Computed values

When Zr₆CrSn₂ [P-62m] is calculated with r2SCAN meta-GGA, the net magnetic moment is 0.00 μB per atom.
When LaAuAl₅ [P4/mmm] is calculated with r2SCAN meta-GGA, the wavelength (dip in reflectance) is 610 nm and the reflectance (dip in reflectance) is 56 %.
When TiTa₈Nb₂ [C2/m] is calculated with r2SCAN meta-GGA, the mean Bader basin volume (Ti) is 11.5 Å³, the mean Bader basin volume (Ta) is 19.0 Å³ and the mean Bader basin volume (Nb) is 17.1 Å³.
We ran r2SCAN+rVV10 on Cs₃NdTm₂Se₆ [C2/m] (remark: 4f levels left out) and found that its energy above hull is 6 meV/atom and its density is 5.86 g/cm³.
We ran r2SCAN+U+rVV10 on CdMn3Cl8 [R-3m] and found that its calculated band gap is 3.75 eV.
When MgMnPt₆ [P4/mmm] is calculated with r2SCAN meta-GGA, the site moments (Mn) is 4.06 μB.
We ran r2SCAN+rVV10 on Tl7SbSe6 [R3] and found that its electrons per atom (filled shells, Tl 6s) is 1.7, its band centre from the valence band top (filled shells, Tl 6s) is -4.92 eV, its electrons per atom (filled shells, Tl 6p) is 1.1, its electrons per atom (filled shells, Sb 5s) is 1.8, its band centre from the valence band top (filled shells, Sb 5s) is -8.68 eV and its electrons per atom (filled shells, Sb 5p) is 2.6.
We ran r2SCAN meta-GGA on Mg₂ZnSi₂ [P-1] and found that its absorption of a small sphere in water (400 to 700 nm) is 6.3 μm²/μm³ and its absorption of a small sphere in water (700 to 1350 nm) is 3.8 μm²/μm³.
When BaGdB₁₂ [P4/mmm] is calculated with r2SCAN meta-GGA, the resistivity times mean free path along worst axis is 52.6 ×10⁻¹⁶ Ω m².
When Hf₃Ni₄Ge₄ [Immm] is calculated with r2SCAN meta-GGA, the elastic constant (C44) is 92.8 GPa, the elastic constant (C55) is 85.9 GPa and the elastic constant (C66) is 117 GPa.
We ran r2SCAN+U+rVV10 on K₃VCl₆ [P2₁/c] and found that its nearest neighbours (V–Cl) is 2.39 Å and its nearest neighbours (K–Cl) is 2.99 Å.
We ran r2SCAN meta-GGA on La6CoRh [R-3] and found that its elastic constant (C11) is 51.1 GPa, its elastic constant (C12) is 25.6 GPa, its elastic constant (C13) is 22.5 GPa, its elastic constant (C33) is 63.0 GPa, its elastic constant (C44) is 10.2 GPa and its elastic constant (C14) is -1.6 GPa.
We ran r2SCAN meta-GGA on Sc₂GeTe [R-3m] (remark: metallic, and in good metals electrons carry most of the heat) and found that its electronic thermal conductivity by Wiedemann Franz at 300 K (PBEsol) is 37 W/(m K), its bulk over shear modulus is 1.58, its longitudinal sound speed is 5.07 km/s, its transverse sound speed is 2.97 km/s, its mean sound speed is 3.29 km/s, its Debye temperature is 343 K and its minimum lattice thermal conductivity is 0.75 W/(m K).
When YRu₂Ga₃ [Cmcm] is calculated with r2SCAN meta-GGA, the resistivity times mean free path along worst axis is 22.9 ×10⁻¹⁶ Ω m².
When Na₃Ba₂PaS₆ [C2/m] is calculated with r2SCAN+rVV10, the electron density of states mass is 21 m_e, the effective density of conduction states at 300 K is 2.4e+21 per cm³, the distance to the next conduction band is 0.16 eV, the hole mass is 1.6 m_e, the hole density of states mass is 2.8 m_e and the effective density of valence states at 300 K is 1.2e+20 per cm³.
We ran r2SCAN+rVV10 on ZrGeTe₄ [Cmc2₁] and found that its elastic constant (C11) is 89.6 GPa, its elastic constant (C12) is 14.2 GPa, its elastic constant (C13) is 13.9 GPa, its elastic constant (C22) is 31.1 GPa, its elastic constant (C23) is 14.9 GPa and its elastic constant (C33) is 73.7 GPa.
When RuAgSn₄ [I4/mcm] is calculated with r2SCAN meta-GGA, the reflectance (450 nm) is 57 %, the reflectance (550 nm) is 55 %, the reflectance (633 nm) is 54 % and the reflectance (650 nm) is 53 %.
When Sr₆Cr₂RuO₁₂ [P-1] is calculated with r2SCAN+U, the net magnetic moment is 0.10 μB per atom.
We ran r2SCAN meta-GGA on RbSb₂(C₂O₄)F₅ [P2₁2₁2₁] and found that its distance to the next valence band is 0.00 eV.
When La2Pt3AgGe4 [P-4m2] is calculated with r2SCAN meta-GGA, the formation energy is -0.91 eV per atom.
When Ta₅As₄ [I4/m] is calculated with r2SCAN meta-GGA, the interband ε2 (3 eV) is 13 and the interband ε2 (5 eV) is 12.
When RbCeP₂S₆ [P2₁/c] is calculated with r2SCAN+rVV10, the energy above hull is 0.0 meV/atom, the cohesive energy is 4.24 eV/atom and the density is 3.23 g/cm³.
We ran r2SCAN meta-GGA on Sc₃RhGa₁₂ [P4/mmm] and found that its colour CIELAB (L*) is 85, its colour CIELAB (a*) is -1, its colour CIELAB (b*) is 2 and its colour CIELAB (C*) is 2.
We ran r2SCAN+rVV10 on Rb2As3 [Fmmm] and found that its bulk over shear modulus is 2.09, its longitudinal sound speed is 2.65 km/s, its transverse sound speed is 1.44 km/s, its mean sound speed is 1.60 km/s, its Debye temperature is 147 K and its minimum lattice thermal conductivity is 0.29 W/(m K).